the first transition state in the aqueous cleavage of the Si-O bond of SiF2-O in the ring SiF2O(SiH2O)3 (a cluster model of SiO2) by HF2⁻ (3 further explicit waters, etchant at 1 mol/L, associative path; at this point: Si-F forms) was studied in B3LYP-D4/C-PCM, where its length of the Si–O bond to the leaving group equals 1.610 angstrom, its imaginary-mode frequency νi (magnitude) equals 91 cm⁻¹, its Si-F distance (forming bond) equals 2.424 angstrom and its ∠(incoming group···central atom–leaving group) equals 79 degrees. Within DFT (LDA), polar orthorhombic (Pca21) Hf0.75Zr0.25O2 with uncompensated vacancies on 3.12% of the O sites (stress-free, one quasi-random Hf24Zr8O62 cell, uniform polarization reversal through the tetragonal structure) (remark: the same calculation in r2SCAN+rVV10 missed its lab check; real films switch at far lower fields) is found to have a homogeneous-switching coercive field from the path's steepest slope, forward of 16.2 MV/cm and an intrinsic coercive field from the maximum slope of the switching path, backward of 16.7 MV/cm. Within r2SCAN+rVV10, the reaction HCl(g) → HCl(surface, split or whole) on initially bare Si(100), with buckled dimers (p(2×2)), after adsorbing 5.1 HCl per nm² (1.18 nm² cell) (remark: this method missed its lab check on metals; a rebuilt layer, which a real surface needn't reach) is found to have a mean energy change of the reaction on going from zero to this coverage of -2.30 eV and a coverage-averaged reaction energy, 3.4 nm⁻² → this coverage of -0.89 eV. Within ωB97M-V//ωB97X-D3(BJ), gaseous Cr(CO)3⁻ (sextet, anion of: tricarbonylchromium) (remark: the quartet is spin-contaminated, so the true gap may differ much; a ground state's spin is unsure) is found to have a ΔEel(sextet → quartet) of 0.13 eV. A Ni interstitial defect in monoclinic hafnium oxide (P21/c) was studied in DD-RSH-CAM (remark: a lower state may be missing; this method missed its lab check on levels), where its zero-phonon line for hole capture in charge state +1 equals 3.96 eV, its lattice reorganization energy λ (h⁺ capture, initial q = +1) equals 1.03 eV, its mean phonon energy of the q → q + 1 hole-capture transition with q = +1 equals 61 meV, its lower-bound Huang-Rhys factor for capture of a hole by the defect with charge +1 equals 17.0, its classical activation energy for non-radiative capture of a hole by the defect with charge +1 equals 2.09 eV and its PL peak position for radiative hole capture by the +1 charge state equals 2.94 eV. The reaction CH3* + H* → CH4(g) (recombinative desorption) at two neighbouring top atoms (Sc-CH3 and Ga-H) on GaN(0001) with co-adsorbed H on surrounding sites (3/4 ML H, 1.05 nm² supercell) was studied in r2SCAN+rVV10, where its Bader charge on the reacting Ga atom in the transition state equals 1.01 e, its Bader charge on the reacting Sc atom in the transition state equals 1.91 e, its Bader charge on the reacting H atom in the transition state equals -0.06 e and its Bader charge on the reacting C atom in the transition state equals -0.42 e. The reaction O-H* + MoCl5 → O-MoCl4* + HCl at a full inhibitor layer of bis(dimethylamino)dimethylsilane (bound by SiMe2(NMe2)2 + 2 H* → SiC4H13N* + C2H7N; 2.0 per nm²), less one molecule per cell, on amorphous WO3 with 4.1 OH per nm² (a model of tungsten's native oxide) (1.46 nm² cell, gas at 10 Pa) was studied in transition-state theory on rev-vdW-DF2//r2SCAN+rVV10 (remark: not checked against measurements; a structure isn't fully relaxed; from a constrained structure, not a true saddle; one patch of a glass that a learned potential made; with estimated vibrations), where its activation energy for reaction out of the adsorbed state from the Arrhenius equation at 400 °C equals 0.39 eV, its decadic logarithm of the rate coefficient in s⁻¹ for reaction out of the adsorbed state at 400 °C equals 10.3 and its log10 of the reaction probability per impingement at T = 400 °C equals 0.0. Within DFT-r2SCAN, an As-for-O substitution in monoclinic gallium oxide (O sublattice position coordinated by 4 Ga atoms, mean separation 2.01 Å, total spin magnetization 0 μB (charge state +3), 1 μB (charge state +2), metastable state of the +2 defect) (remark: it has rearranged away from the named sites; one charge is never the lowest (negative U); such energies were too low in their lab check) is found to have a vertical excitation energy from the defect level to the CBM, initial charge state +2 of 2.25 eV. Within LC-ωPBE, an N dangling bond (backed by three Ga) near the interface of Si3N4 on the polar faces of GaN (1.0 Å into the GaN from interface 2, the N face, (000-1), of GaN against Si3N4, total charge 0, reaction: among the atoms of N• + H2, a step that breaks N-Si and forms N-H and Si-N) (remark: one path at one site in one model; the dangling bond's spin starts on another atom; not checked against measurements) is found to have an EIS relative to neutral DB + H2(g) of -0.41 eV and an energy of the separated products relative to the separated reactants of 0.08 eV. Within r2SCAN+rVV10, an unsupported w-ZnO(10-10) film (P6_3mc, 6 cation layers) (both in-plane lattice parameters strained by -2%, bare faces) (remark: this method missed its lab check) is found to have a bulk-referenced out-of-plane strain between cation planes 1 and 2 (labeled from the surface, two-face average) of -3.1 %, a bulk-referenced out-of-plane strain between cation planes 2 and 3 (labeled from the surface, two-face average) of -0.5 % and a bulk-referenced out-of-plane strain between cation planes 3 and 4 (labeled from the surface, two-face average) of -0.2 %. TiFe (Pm-3m) (r2SCAN structure) was studied in HSE06 + Boltzmann transport with a constant mean free path (remark: the same calculation in r2SCAN missed its lab check), where its ordinary Hall effect (OHE) coefficient at 295 K (weak field, negative for electrons) equals 4.41 ×10⁻¹⁰ m³/C. An O atom (bonded to 2 In and 1 Ga; 3.59 Å from the defect) at an O vacancy (charge +2; the missing O was bonded to 2 In and 2 Zn; nearest metals Zn at 2.2 Å, In at 2.3 Å, In at 2.4 Å, Zn at 2.5 Å and Zn at 3.4 Å) in a-InGaZnO4 was studied in HSE06 on r2SCAN geometries (remark: such values missed their lab check; a learned potential made the glass), where its ¹⁷O C_Q equals 4.76 MHz. the formation of [WF6(H2O)] from [WF5(OH)] and HF in aqueous solution was studied in LC-ωPBE-D3(BJ)/SMD//B3LYP-D4 with no outer waters (remark: not checked against measurements, and ωB97M-V/SMD's mean absolute error on binding constants is 8.1 log units), where its logarithmic equilibrium constant log K at 25 °C equals -5.6. a Pca2_1 Hf0.5Zr0.5O2 (001) slab in vacuum (4 cation layers) (2 O removed per 26 Å² on each side and 2 F added for each one removed, polar axis along [001], Hf and Zr on alternating planes, faces identified by the as-cut polarization) was studied in HSE06 on r2SCAN+rVV10 geometries (remark: not checked against measurements), where its parent bulk phase energy with the monoclinic (P21/c) bulk set to zero equals 67.1 meV per cation. Within CCSD(T)//ωB97X-D3(BJ), the gas-phase dissociative ionization e⁻ + SiH2(NMe2)2 → SiH(NMe2)2 + H⁺ + 2 e⁻ (remark: not checked against measurements) is found to have a 0 K thermochemical limit for the reaction of 17.53 eV. Within transition-state theory on r2SCAN+rVV10, the reaction N-H* + Mo(NtBu)2(NMe2)2 → N-Mo(NtBu)2(NMe2)* + HNMe2 (Mo(NtBu)2(NMe2)2 = bis(tert-butylimido)bis(dimethylamido)molybdenum) on AlN(0001) with three NH2 and one NH3 per four surface Al atoms (at a gas pressure of 10 Pa, in a 1.00 nm² simulation cell) (remark: this method missed its lab check on sticking probabilities; a lower path may exist; crowded by its periodic images; the polar slab has an unscreened field) is found to have a base-10 logarithm of the per-site net rate in s⁻¹ at 150 °C, assuming no competing reactions of -9.7, a base-10 logarithm of the per-site net rate in s⁻¹ at 250 °C, assuming no competing reactions of -8.9, a base-10 logarithm of the per-site net rate in s⁻¹ at 350 °C, assuming no competing reactions of -8.4 and a base-10 logarithm of the per-site net rate in s⁻¹ at 450 °C, assuming no competing reactions of -8.0.